First-principles data

crystal & space group & functional & computed energy gap [eV] \\
\hline
C9H6Br3N & P-1 & HSE06 & 3.81 \\
Ni2AsTe2 & P63/mmc & HSE06 & 0.00 \\
Cs2IrCl6 & Fm-3m & HSE06 & 1.29 \\
C7H13FeNO9 & P-1 & HSE06 & 1.89 \\